When Nb/InSe monolayer with one upper-face Se monovacancy (one Nb atom, no substrate) is calculated with HSE06+rVV10 on r²SCAN+rVV10 geometries (remark: the same calculation in r2SCAN+rVV10 missed its lab check; the highest hop lies on one face, not in the crossing), the E<sub>TS</sub> (through-sheet penetration, free atom = 0) is -2.20 eV and the energy difference between the penetration transition state and an adatom on the pristine sheet, positive if the transition state is higher is 0.24 eV. When single Zr atom on freestanding 1T-HfS<sub>2</sub> monolayer with one S vacancy in the top S layer is calculated with HSE06+rVV10 on r²SCAN+rVV10 geometries (remark: the same calculation in r2SCAN+rVV10 missed its lab check; may not be converged), the E<sub>TS</sub> (through-sheet penetration, free atom = 0) is -2.68 eV and the energy difference between the penetration transition state and an adatom on the pristine sheet, positive if the transition state is higher is 2.32 eV. We ran RPBE-D3(0) on r²SCAN+rVV10 geometries on one N atom on free-standing graphene with a divacancy whose 4 rim atoms each carry one H (remark: r2SCAN+rVV10 missed the one such barrier measured; partly strain, at r2SCAN+rVV10's lattice constant) and found that its relative energy ΔE at the permeation TS (vs. free atom) is -0.23 eV, its saddle-point energy for passage through the sheet, referenced to ½ N<sub>2</sub> is 4.80 eV and its transmission transition-state energy referenced to the adsorbed atom on the undefected layer is 0.42 eV. When one Se atom on a free-standing hexagonal BN monolayer with one N atom and its three nearest neighbours removed and each of the 6 pore-edge atoms saturated by one H is calculated with HSE06-D3(BJ) on r²SCAN+rVV10 geometries (remark: r2SCAN+rVV10 missed the one such barrier measured; partly strain, at r2SCAN+rVV10's lattice constant), the relative energy ΔE at the permeation TS (vs. free atom) is 0.95 eV and the transmission transition-state energy referenced to the adsorbed atom on the undefected layer is 1.43 eV. We ran RPBE-D3(0) on r²SCAN+rVV10 geometries on one Si atom on free-standing monolayer 1H-WS2 with one S vacancy in the upper face (remark: r2SCAN+rVV10 missed the one such barrier measured; bonds of the sheet break open; partly strain, at r2SCAN+rVV10's lattice constant) and found that its relative energy ΔE at the permeation TS (vs. free atom) is 0.86 eV and its transmission transition-state energy referenced to the adsorbed atom on the undefected layer is 2.27 eV. When one Hf atom on suspended single-layer 1H-WSe<sub>2</sub> with a vacancy cluster of one W plus its six nearest-neighbour Se atoms is calculated with RPBE on r²SCAN+rVV10 geometries (remark: the same calculation in r2SCAN+rVV10 missed its lab check; may not be converged; includes a lasting relaxation of the sheet; the empty opening is metastable), the E<sub>TS</sub> (through-sheet penetration, free atom = 0) is -8.11 eV and the energy difference between the penetration transition state and an adatom on the pristine sheet, positive if the transition state is higher is -7.13 eV. We ran HSE06+rVV10 on r²SCAN+rVV10 geometries on single Re atom on freestanding 1H-MoSe<sub>2</sub> monolayer with two adjacent Se column vacancies (four Se atoms missing) (remark: the same calculation in r2SCAN+rVV10 missed its lab check; the saddle is unconfirmed) and found that its E<sub>TS</sub> (through-sheet penetration, free atom = 0) is -5.17 eV and its energy difference between the penetration transition state and an adatom on the pristine sheet, positive if the transition state is higher is -4.15 eV.